DFT results

crystal  symmetry  case  theory  remark  energy of formation [eV]
In₄AlAs₄Sb  No. 119  In_As (q = 0) (next to 4 In), 30-atom cell, from the pure elements  SevenNet-0 (machine-learned potential)  -  1.23
HfIr₂In  No. 139  In_Hf (q = 0), 32-atom cell, from the pure elements  PET-OMat-S (machine-learned potential)  -  2.32
MgZnGa4O8  C2/m  neutral Ga vacancy (6-fold site), 28-atom cell, from the pure elements  HSE06 hybrid DFT  doubtful: it includes the strain energy of another functional's geometry  10.26
MoRu₄Co₃  No. 35  V_Co (q = 0) (site 2 of 2), 32-atom cell, from the pure elements  SevenNet-l3i5 (machine-learned potential)  -  1.39
YFe4Ni8  C2/m  neutral Ni vacancy (10-fold site), 26-atom cell, from the pure elements  HSE06 hybrid DFT  doubtful: it includes the strain energy of another functional's geometry  1.73
Rb2PdF3Cl  Amm2  neutral Cl vacancy, 28-atom cell, from the pure elements  HSE06 hybrid DFT  doubtful: it includes the strain energy of another functional's geometry  2.23
TiTaRu6  P4/mmm  neutral Ru vacancy (next to 8 Ru, 2 Ta and 2 Ti), 32-atom cell, from the pure elements  r2SCAN+SOC  doubtful: it includes the strain energy of another functional's geometry  2.03
CdSnSiO₅  No. 15  Si_Sn (q = 0), 48-atom cell, from the pure elements  rev-vdW-DF2  doubtful: it includes the strain energy of another functional's geometry  -2.40
ThCr2Si2-type SrCo₂Si₂  -  V_Si (q = 0), 25-atom cell, from the pure elements  DFT (PBEsol)  -  3.44
MgZn₃SeTe₃  No. 160  Zn_Te (q = 0) (site 3 of 3), 32-atom cell, from the pure elements  AM05  doubtful: it includes the strain energy of another functional's geometry  3.87
W₂TiMoSe₈  No. 25  Seᵢ (q = 0), 24-atom cell, from the pure elements  MS-PBEl  doubtful: it includes the strain energy of another functional's geometry  2.96
TaW₃S₇Te  No. 156  Sᵢ (q = 0), 36-atom cell, from the pure elements  optB88-vdW  doubtful: it includes the strain energy of another functional's geometry  -0.09
GaAlS₃  No. 155  V_Al (q = 0), 70-atom cell, from the pure elements  PET-OMat-S (machine-learned potential)  -  4.65
Pb₂Cd₂SnSe₅  No. 12  V_Cd (q = 0), 30-atom cell, from the pure elements  r2SCAN meta-GGA  -  1.22
Ca₂Ni₂GaC  No. 71  Caᵢ (q = 0), 24-atom cell, from the pure elements  HSE06 hybrid DFT  doubtful: it includes the strain energy of another functional's geometry  2.59
Hf₅Al₂N₃  No. 166  V_Al (q = 0), 40-atom cell, from the pure elements  PET-MAD-S 1.6 (machine-learned potential)  -  2.97
Au₅Cu  No. 189  V_Cu (q = 0), 36-atom cell, Cu-rich  HSE06 hybrid DFT  doubtful: it includes the strain energy of another functional's geometry  0.71
KMnCl₃  No. 11  Mnᵢ (q = 0), 30-atom cell, from the pure elements  PET-OMat-S (machine-learned potential)  not the ground state  2.58
Sr₃Ag₂Ga₇  No. 12  V_Ga (q = 0) (7-fold site), 36-atom cell, from the pure elements  DFT (PBEsol)  -  1.22
CaMgNiGe2  I-4m2  neutral O interstitial, 25-atom cell, from the pure elements  HSE06 hybrid DFT  doubtful: it includes the strain energy of another functional's geometry  -2.04
WMoGe₄  No. 65  V_W (q = 0), 36-atom cell, from the pure elements  r2SCAN meta-GGA  -  1.64
MoVS₂Se₂  No. 187  Se_Mo (q = 0), 24-atom cell, from the pure elements  vdW-DF2  doubtful: it includes the strain energy of another functional's geometry  5.97
Y₈As₄PSe₃  No. 166  Asᵢ (q = 0), 32-atom cell, from the pure elements  r2SCAN meta-GGA  -  3.45
YFe₂Ga₂C  No. 123  V_C (q = 0), 24-atom cell, from the pure elements  r2SCAN meta-GGA  doubtful: the cells may be in different spin or electronic states, so their differences needn't come from the stated change  -0.62
YRh₄NiGa₂  No. 123  V_Rh (q = 0), 32-atom cell, from the pure elements  PET-OMat-S (machine-learned potential)  -  1.09
Ta4Cr3  P6/mmm  neutral Ta vacancy (14-fold site), 28-atom cell, Cr-rich  SevenNet-l3i5 (machine-learned potential)  -  2.80
InAl7PAs7  Cm  neutral As vacancy (site 4 of 5), 32-atom cell, from the pure elements  HSE06 hybrid DFT  doubtful: it includes the strain energy of another functional's geometry  4.42
Ca₃AsP₂  No. 189  Ca_As (q = 0), 36-atom cell, from the pure elements  DFT-LDA  doubtful: it includes the strain energy of another functional's geometry  3.44
CdHg3ZnS5  Cm  neutral Hg vacancy (site 3 of 3), 30-atom cell, from the pure elements  r2SCAN+rVV10  -  2.64
LiAcSbH  No. 156  V_H (q = 0), 32-atom cell, from the pure elements  DFT (PBEsol)  doubtful  1.01
In₃AlSb₄  No. 2  Hᵢ (q = 0), 32-atom cell, from the pure elements  HSE06 hybrid DFT  doubtful: it includes the strain energy of another functional's geometry  0.76
TaNb₃VN₅  No. 156  v_N (q = 0) (site 4 of 5), 40-atom cell, from the pure elements  DFT (PBEsol)  -  4.74